## AlN, W-for-Al substitution, charge +1, spin 1, about C3v symmetry, nucleus: Al with 4 N at 1.87 to 1.90 Å, 3.19 Å from the atom with the most spin, mean of 6 alike
PBEsol on HSE06 geometries results
²⁷Al CQ: 3.75 MHz
spin-up minus spin-down electron count in the atom's Voronoi cell: 0.013 electrons

## α-Al2O3, Co interstitial defect, charge 0, spin 1/2, about C1 symmetry, nucleus: Al with 5 O at 1.83 to 1.99 Å, 2.38 Å from the atom with the most spin
PBEsol on HSE06 geometries results
remark: this charge is never the stable one
²⁷Al CQ: 4.92 MHz
spin-up minus spin-down electron count in the atom's Voronoi cell: -0.012 electrons